| Compound | Space group | System | Method | Result |
|---|---|---|---|---|
| AgCo | #164 | Ni at the Co position (3-fold site), dopant: Ni, 6.25% | DFT (r2SCAN) | mean density of states in a window of roughly ±0.4 eV centred on EF 0.653 states/eV per atom; spin polarisation near the Fermi level -55.43 %; net spin magnetization integrated over the cell 28.82 Bohr magnetons; highest spin moment of any atom 2.024 Bohr magnetons |
| MoRuNi | P21/m | (010) surface, 6.3 Å film | hybrid DFT (HSE06) | calculated energy gap 0.00 eV |
| CuEuSb | #194 | Ge at the Sb position, sublattice concentration 1/8 | DFT (r2SCAN) | spin polarisation near the Fermi level 97.13 %; net spin magnetization integrated over the cell 55.19 Bohr magnetons; highest spin moment of any atom 6.887 Bohr magnetons |
| Cd4STe3 | #160 | neutral vacancy on the Te sublattice (site 1 of 3), 32 atoms per supercell, pure elements as reference | DFT-PBEsol | defect formation enthalpy ΔHf 2.58 eV |